At the r2SCAN level, P substituting for Si at the coincidence interface of C54 TiSi₂(001) with bcc Ta(110) (most stable site, one solute atom per 1.18 nm², matched at 6:15 surface cells, rotated by 10.7°, Ta strained by 1.6% and 0.2%, with a the shortest axis and c the longest) (remark: an idealized interface, with no sites tried inside the Ta) shows a minimum P-Ti distance from the solute of 2.52 angstrom, a minimum P-Ta distance from the solute of 2.55 angstrom, a minimum P-Si distance from the solute of 3.19 angstrom, a Bader charge of the P solute of -1.39 e and a volume of the Voronoi polyhedron around the P solute of 16.5 Å³.